First-principles data

Within HSE06, monoclinic Na5VS4 (space group P2_1/m) is found to have a largest atomic moment of 1.70 μB, a magnetisation of 0.00 T and a lead of parallel spins over the best other order of -1 meV per magnetic atom.
Within r2SCAN, Y16Cu2P8S7 (space group P-3m1) is found to have a shear modulus of 54 GPa and a Young's modulus of 136 GPa.